* (101̄)-oriented BiScS₃ surface (P2₁/m): the study of adsorption in HSE06+D4 (starting from r²SCAN+rVV10's structures) energy change on oxygen adsorption using the HSE06 hybrid functional with Grimme's D4 dispersion 1.37 eV, energy change on sulfur adsorption using the HSE06 hybrid functional with Grimme's D4 dispersion 0.18 eV, E_ads(O) − E_ads(S) (HSE06+D4) 1.19 eV
* Ni2Te4Br (R-3m): r²SCAN+rVV10 formation energy -0.3 eV/atom